DFT results

Calculations on a sheet of W3Se5S with SCAN (remark: doubtful: the cell and its end members may not have kept one structure) yield an energy of mixing from WS2 and WSe2 as such sheets of 0.369 meV/atom.
Calculations on a freestanding sheet of S₂Se₄W₃ with SevenNet-0 (machine-learned potential) (remark: doubtful: the cell and its end members may not have kept one structure) yield an energy of mixing from WS2 and WSe2 as such sheets of 0.708 meV/atom.